Simulation summary

At the DFT (r2SCAN) level, CdPb$_2$SeTe$_2$ (Imm2, #44) shows a density of 7.748 g/cm^3, a mean nearest-neighbor separation of 3.052 angstrom, an a-axis lattice constant of 4.413 angstrom, a cell parameter along the b axis of 6.314 angstrom, a c-axis lattice parameter of 13.25 angstrom and a mean distance d$_{avg}$ of the 6 nearest atoms from the Cd site of 3.039 angstrom.

According to hybrid DFT (HSE06), Cs2Cd2SPo2 (C2/m) (+2% uniaxial strain along [001]) has a minimum optical phonon frequency ω$_{min}$ at the Γ point (imaginary modes negative) of 30.80 1/cm.

At the DFT-PBEsol level, CuNb$_2$ (I4/mcm, #140) shows a 300 K lattice-scattering resistivity in the basal plane of 63.13 μΩ cm, a phonon-limited resistivity along the c axis at 300 K of 58.09 μΩ cm, a λ$_e$-ph of 0.546 and an electron MFP at 300 K of 2.502 nm.

At the rVV10 level, L12 Cu$_3$Al (Pm$\bar{3}$m, #221) shows a DOS near E$_F$ (about ±0.2 eV) of 0.308 states/eV per atom and a Fermi-surface average of v$_F$ of 10.61 10⁵ m/s.

At the DFT-PBEsol level, ordered Hf$_{0.5}$Zr$_{0.5}$O$_2$ (Pc, #7) shows a minimum optical phonon frequency ω$_{min}$ at the Γ point (imaginary modes negative) of 125.8 1/cm, an average high-frequency dielectric constant of 5.330 and a zero-frequency electronic refractive index (directional average) of 2.309.

According to hybrid DFT (HSE06), LuY$_3$B$_4$ (Cm, #8) has a minimum optical phonon frequency ω$_{min}$ at the Γ point (imaginary modes negative) of 113.5 1/cm.

According to DFT-PBEsol, Ca4N2ClI (R-3m) has an average volume per atom of 20.2 Å3/atom.

According to DFT (r2SCAN), CaAg3Ga (I4mm) (on the lattice of SrAg3Ga) has a c-axis resistivity–mean free path product of 25.07 10⁻¹⁶ Ω m².